First-principles data

rhombohedral La₂PtAl₃ (space group R3̄m, no. 166), under 0.5 GPa pressure; r2SCAN; mean atomic volume: 21.0 Å^3/atom
orthorhombic Zn₃Ag (space group Cmmm, no. 65); r2SCAN+D3(BJ); mean atomic volume: 14.5 Å^3/atom